compound  space group  case  method  remark  result
HfZrO4  Pc  Au on the Hf site, spin magnetic moments of 0 and 1 μB in charge states -3 and -4, respectively  HISS  it has rearranged away from the named sites; one charge is never the lowest (negative U); the host also self-traps holes; such values missed their lab check  vertical optical emission energy, defect to valence band, charge -4 before capture 4.35 eV
monoclinic HfO2  -  Ba on the Hf site next to F on the O site, O site in a shell of 3 Hf, mean radius 2.08 Å, charge states 0 and -1 with net moments of 1 μB and 0 μB respectively  HISS  one charge is never the lowest (negative U); such values missed their lab check  vertical emission energy for radiative electron capture at charge state 0 2.97 eV; E_opt (vertical), electron photoionization to the conduction band from charge -1 6.14 eV
A-type La2O3  -  C on the La site, net spin moment: 1 μB for charge -2, 2 μB for charge -3, metastable defect configuration for charge -3  HISS  it has rearranged away from the named sites; one charge is never the lowest (negative U); the same atoms are lower as another defect; the host also self-traps holes; such values missed their lab check  vertical optical emission energy, defect to valence band, charge -3 before capture 4.49 eV
wurtzite ZnO  P63mc  Ag on Zn's site next to a vacancy of Zn, net spin 1 μB at charge 0 and 0 μB at charge -1  HISS  a lower electronic state was found; such values missed their lab check  vertical emission energy for radiative electron capture at charge state 0 1.13 eV; E_opt (vertical), electron photoionization to the conduction band from charge -1 3.15 eV; vertical optical emission energy, defect to valence band, charge -1 before capture 0.31 eV; E_abs for hole photoemission to the valence band from q = 0 (vertical) 2.33 eV
alpha-quartz SiO2  -  C on the Si site next to H in an interstitial position, net spin moment: 0 μB for charge +1, 1 μB for charge 0, metastable defect configuration for charge 0  HSE06 hybrid DFT  one charge is never the lowest (negative U); such energies were too low in their lab check  vertical emission energy for radiative electron capture at charge state +1 0.63 eV; E_opt (vertical), electron photoionization to the conduction band from charge 0 5.41 eV; vertical optical emission energy, defect to valence band, charge 0 before capture 2.41 eV; E_abs for hole photoemission to the valence band from q = +1 (vertical) 7.19 eV
w-AlN  -  Sc on the Al site next to a vacancy on the Al sublattice, spin magnetic moments of 2 and 1 μB in charge states -1 and -2, respectively  r2SCAN meta-GGA  such energies were too low in their lab check  vertical emission energy for radiative electron capture at charge state -1 2.45 eV; E_opt (vertical), electron photoionization to the conduction band from charge -2 3.56 eV; vertical optical emission energy, defect to valence band, charge -2 before capture 1.34 eV; E_abs for hole photoemission to the valence band from q = -1 (vertical) 2.45 eV
monoclinic ZrO2  P2_1/c  N on the O site, O site type: 3 × Zr at mean 2.09 Å, spin polarization 1 μB at q = +2 and 0 μB at q = +1, metastable minimum used for q = +2  DD-r2SCAN  one charge is never the lowest (negative U); the host also self-traps holes; such values missed their lab check  vertical optical emission energy, defect to valence band, charge +1 before capture 0.74 eV; E_abs for hole photoemission to the valence band from q = +2 (vertical) 3.44 eV
Si-I  -  As substitutional next to the Si self-interstitial, net spin moment: 1 μB for charge +2, 0 μB for charge +1, metastable defect configuration for charge +1  HSE06 hybrid DFT  one charge is never the lowest (negative U); it has rearranged away from the named sites; the pair isn't bound at some charges; such energies were too low in their lab check  vertical emission energy for radiative electron capture at charge state +2 0.55 eV; E_opt (vertical), electron photoionization to the conduction band from charge +1 1.03 eV; vertical optical emission energy, defect to valence band, charge +1 before capture 0.10 eV; E_abs for hole photoemission to the valence band from q = +2 (vertical) 0.59 eV
4H-SiC  P63mc  Al on Si's site next to Si on C's site, on the quasi-cubic site of C and the quasi-cubic site of Si, net spin 1 μB at charge 0 and 0 μB at charge -1  DD-r2SCAN  the pair isn't bound at some charges; such values missed their lab check  vertical emission energy for radiative electron capture at charge state 0 1.44 eV; E_opt (vertical), electron photoionization to the conduction band from charge -1 2.32 eV; vertical optical emission energy, defect to valence band, charge -1 before capture 1.18 eV; E_abs for hole photoemission to the valence band from q = 0 (vertical) 2.06 eV
β-Si3N4  P63/m  C on Si's site, net spin 1 μB at charge +1 and 0 μB at charge 0  r2SCAN meta-GGA  one charge would lose its carrier to a band; such energies were too low in their lab check  vertical emission energy for radiative electron capture at charge state +1 3.51 eV; E_abs for hole photoemission to the valence band from q = +1 (vertical) 1.48 eV
rutile TiO2  P42/mnm  Pd on Ti's site, net spin 2 μB at charge +2 and 1 μB at charge +1  DD-r2SCAN  the same atoms are lower as another defect; depends on the cell's size; such values missed their lab check  vertical emission energy for radiative electron capture at charge state +2 2.03 eV
zinc-blende InP  -  Nb on the In site, spin magnetic moments of 0 and 1 μB in charge states +2 and +1, respectively  DD-r2SCAN  such values missed their lab check  vertical emission energy for radiative electron capture at charge state +2 1.03 eV; E_opt (vertical), electron photoionization to the conduction band from charge +1 1.34 eV; vertical optical emission energy, defect to valence band, charge +1 before capture 0.14 eV; E_abs for hole photoemission to the valence band from q = +2 (vertical) 0.45 eV
zinc-blende CdTe  -  Au on the Cd site, spin magnetic moments of 1 and 0 μB in charge states 0 and -1, respectively  HISS  such values missed their lab check  vertical emission energy for radiative electron capture at charge state 0 1.28 eV; E_opt (vertical), electron photoionization to the conduction band from charge -1 1.60 eV; vertical optical emission energy, defect to valence band, charge -1 before capture 0.25 eV; E_abs for hole photoemission to the valence band from q = 0 (vertical) 0.57 eV
alpha-Al2O3  R-3c  Au on Al's site, net spin 2 μB at charge 0 and 1 μB at charge -1  HISS  such values missed their lab check  vertical emission energy for radiative electron capture at charge state 0 3.68 eV; E_opt (vertical), electron photoionization to the conduction band from charge -1 6.72 eV; vertical optical emission energy, defect to valence band, charge -1 before capture 2.73 eV; E_abs for hole photoemission to the valence band from q = 0 (vertical) 5.77 eV
InGaZnO4  P2/m  N on the O site next to Zn on the Ga site, cation-ordered structure, O site coordinated by 2 Ga + 2 Zn, average distance 1.99 Å, total magnetic moment 2 μB for q = 0 and 1 μB for q = -1, metastable configuration for q = -1  HISS  one charge is never the lowest (negative U); the pair isn't bound at some charges; such values missed their lab check  vertical emission energy for radiative electron capture at charge state 0 1.19 eV; E_opt (vertical), electron photoionization to the conduction band from charge -1 3.22 eV; vertical optical emission energy, defect to valence band, charge -1 before capture 0.82 eV; E_abs for hole photoemission to the valence band from q = 0 (vertical) 2.86 eV
β-Ga2O3  -  C on the O site next to a vacancy on the O sublattice, 3-fold Ga-coordinated O site (mean distance 1.91 Å) and 4-fold Ga-coordinated O site (mean distance 2.01 Å), total magnetic moment 0 μB for q = +2 and 1 μB for q = +1, metastable configuration for q = +2  HSE06 hybrid DFT  one charge is never the lowest (negative U); the host also self-traps holes; such energies were too low in their lab check  vertical optical emission energy, defect to valence band, charge +1 before capture 0.87 eV; E_abs for hole photoemission to the valence band from q = +2 (vertical) 2.74 eV
zinc-blende AlAs  F-43m  vacancy of Al, net spin 3 μB at charge 0 and 2 μB at charge -1  r2SCAN meta-GGA  the spin is unsure; such energies were too low in their lab check  vertical emission energy for radiative electron capture at charge state 0 1.07 eV; E_opt (vertical), electron photoionization to the conduction band from charge -1 1.46 eV; vertical optical emission energy, defect to valence band, charge -1 before capture 0.34 eV; E_abs for hole photoemission to the valence band from q = 0 (vertical) 0.74 eV
cubic Y2O3  Ia-3  Co on the Y site, Y site type: 6 × O at mean 2.28 Å, spin polarization 6 μB at q = +2 and 5 μB at q = +1, metastable minimum used for q = +1  DD-r2SCAN  the same atoms are lower as another defect; the spin is unsure; a lower electronic state was found; such values missed their lab check  vertical emission energy for radiative electron capture at charge state +2 4.08 eV; E_opt (vertical), electron photoionization to the conduction band from charge +1 6.64 eV
3C-GaP  -  Si on the P site, spin magnetic moments of 1 and 0 μB in charge states 0 and -1, respectively  HSE06 hybrid DFT  such energies were too low in their lab check  vertical emission energy for radiative electron capture at charge state 0 1.91 eV; E_abs for hole photoemission to the valence band from q = 0 (vertical) 0.35 eV
α-GaN  -  Li on the Ga site next to O on the N site, spin magnetic moments of 1 and 0 μB in charge states 0 and -1, respectively  DD-r2SCAN  such values missed their lab check  vertical emission energy for radiative electron capture at charge state 0 1.81 eV; E_abs for hole photoemission to the valence band from q = 0 (vertical) 1.88 eV
rutile GeO2  P42/mnm  vacancy of O, net spin 1 μB at charge +1 and 0 μB at charge 0  DD-r2SCAN  one charge is never the lowest (negative U); such values missed their lab check  vertical emission energy for radiative electron capture at charge state +1 0.48 eV; E_opt (vertical), electron photoionization to the conduction band from charge 0 3.25 eV; vertical optical emission energy, defect to valence band, charge 0 before capture 1.75 eV; E_abs for hole photoemission to the valence band from q = +1 (vertical) 4.52 eV